Q: What does DFT-PBEsol give for KRbH2F4 (space group I422)?
A: The elastic tensor component C33 is 44.90 GPa, the elastic tensor component C44 is 9.03 GPa, the VRH Poisson's ratio is 0.301, the longitudinal wave velocity of the polycrystalline aggregate is 3.811 km s⁻¹, the aggregate shear-wave velocity VS is 2.032 km s⁻¹ and the Debye temperature from elastic constants is 277.4 K.